First-principles data

1. LiFe2P3O10 in P21/m: r2SCAN+U shifted to the HSE06 gap refractive index at 589 nm (at 21° from c) 1.69, refractive index at 589 nm (at 28° from a) 1.69, refractive index at 589 nm (along b) 1.70